First-principles data

Crystal & Symmetry & System & Method & Remark & Resonant frequency of phonon–defect scattering [THz] \\
\hline
wurtzite AlN & P6_3mc, no. 186 & P at the Al position, charge-neutral & HSE06 (partly with r2SCAN force constants) + T-matrix & not checked against measurements & 4.1 \\